Computed values

ScSi₂ (space group C2/c, #15), Hf on the Sc site, on 1 of 16 sublattice sites / DFT-HSE06 / D(E) averaged from about 0.4 eV below to about 0.4 eV above E_F: 0.306 states/eV per atom